First-principles data

Sc₃YGaN₅ [Cmcm]
functional: vdW-DF-C09
remark: doubtful: it includes the strain energy of another functional's geometry
energy of mixing from Sc3Ga2N5 and Sc3Y2N5 in the I4/mmm structure: 54.25 meV/atom